Calculated properties

| Compound | System | Functional | Remark | log10(R_Mo(110)/R_Si3N4) for uptake at 150 °C |
|---|---|---|---|---|
| pristine Mo(110) compared with an amorphous Si3N4 surface carrying 4.3 NH2 and 4.3 NH groups per nm² | initial uptake of bis(ethylbenzene)molybdenum after the inhibitor acetic acid (100 Pa; a full layer wherever it stays), P_prec = 10 Pa | transition-state theory on r2SCAN+rVV10 (no better than guessing on published processes) | this method missed its lab check on sticking probabilities; first steps on ideal surfaces, not a film's selectivity; one patch of a glass that a learned potential made; the slab has a lower form; this approach missed its lab check on selectivity; uptake on Si3N4 is rough | 5.2 |